Calculated properties

RPBE//rev-vdW-DF2 predicts that the reaction NH* → H* + N* on Ru(0001) precovered with 5.9 NH per nm² (1.02 nm² cell) (remark: not checked against measurements) has a ΔrE for separately adsorbed species of -0.10 eV. rev-vdW-DF2 gives the elementary step MoH(CO)₃* + * → Mo(CO)₃* + H* on Mo(110) (remark: this method puts whole depositions too far uphill) a ΔrE for separately adsorbed species of -0.50 eV. HSE06-D3(BJ)//r²SCAN+rVV10 predicts that the reaction HfCl4 → HfCl3* + Cl* on amorphous SiO2 with 4.1 Si-CH3 per nm² (1.45 nm² cell) (remark: not checked against measurements; may include the release of crowding strain; one patch of a glass that a learned potential made; the slab may have a lower form) has a reaction energy before product desorption, relative to the separated reactants of -1.53 eV.